According to SCAN+rVV10, an isolated sheet of Hf₄PtS₁₀ (C2/m, No. 12) (1 ML) (remark: doubtful: it includes the strain energy of another functional's geometry) has an E_form of -1.49 eV per atom.